We ran DFT-LDA on ordered AlP0.375As0.625 [Amm2] (lattice fixed to that of Ga8P3As5) (remark: doubtful) and found that its electron effective mass m* is 0.33 mₑ.
When KSr2AsI2 [P-6m2] is calculated with rSCAN, the electron effective mass m* is 0.26 mₑ.
When Mg2Pb3Se5 [I4/mmm] is calculated with DFT (PBE), the electron effective mass m* is 0.21 mₑ.
When Y3Sc4InN8 [Pm] is calculated with vdW-DF-C09, the electron effective mass m* is 0.26 mₑ.